According to r²SCAN+rVV10//rev-vdW-DF2, SiH3N(CH3)2 on Si-terminated tetragonal MoSi2(112) with 5.6 preadsorbed I atoms per nm² (in-plane cell area 1.24 nm²) (remark: the same calculation in rev-vdW-DF2 missed its lab check on clean surfaces; the surface itself rearranges; the layer rearranges into a higher form than its reference, and a lower one may exist; the search may have missed a lower arrangement of the layer) has an adsorption energy (negative if bound) of -0.57 eV and a change in adsorption energy from the clean surface (positive if weaker) of 0.81 eV. At the ωB97M-V//r²SCAN+rVV10 level, BF3 adsorbed on the clean m-HfO2(001) surface (undissociated, 0.95 molecules/nm²) (remark: not checked against measurements; partly dissociated, with a bond stretched by over 18%; the surface is metastable, as it has a lower form; at best metastable, as a reacted form is lower in r2SCAN+rVV10; a bond of the surface opens) shows an adsorption energy (negative if bound) of -3.09 eV. At the r²SCAN+rVV10//rev-vdW-DF2 level, SiH2I2 on Si-terminated C54 TiSi2(111) with 5.9 preadsorbed I atoms per nm² (in-plane cell area 1.36 nm²) (remark: the same calculation in rev-vdW-DF2 missed its lab check on clean surfaces; the layer has a lower arrangement that the search missed) shows an adsorption energy (negative if bound) of -0.50 eV. At the ωB97M-V//r²SCAN+rVV10 level, NiCp2 adsorbed on Si(111), with one H on each top Si atom (coverage 0.87 per nm², intact) (remark: not checked against measurements) shows an adsorption energy (negative if bound) of -0.45 eV. According to r²SCAN+rVV10, InMe3 adsorbed on hydroxylated MgO(111), with 13.1 bridging OH per nm² (coverage 1.09 per nm², intact) (remark: not checked against measurements) has an adsorption energy (negative if bound) of -1.16 eV. At the rev-vdW-DF2 level, (CH3)2NNH2 adsorbed on the Mo(110) surface precovered with 10.7 × 10^14 CO/cm² (in-plane cell area 1.12 nm²) (remark: this method missed its lab check on clean surfaces) shows an adsorption energy (negative if bound) of -1.05 eV and a change in adsorption energy from the clean surface (positive if weaker) of 0.72 eV. At the rev-vdW-DF2//r²SCAN+rVV10 level, CoCp(CO)2 adsorbed on bare hexagonal La2O3(0001) (undissociated, 0.83 molecules/nm²) (remark: not checked against measurements) shows an adsorption energy (negative if bound) of -0.83 eV. According to optB88-vdW//rev-vdW-DF2, HI on the methylcyclopentadienyl-modified Rh(111) slab (initial MeCp surface density 1.9 per nm²) (in-plane cell area 1.57 nm²) (remark: the same calculation in rev-vdW-DF2 missed its lab check on clean surfaces; a bond is so stretched that an adsorbate may be little more than its pieces; includes a transfer of charge that depends on the cell, and is probably overstated) has an adsorption energy (negative if bound) of -0.80 eV.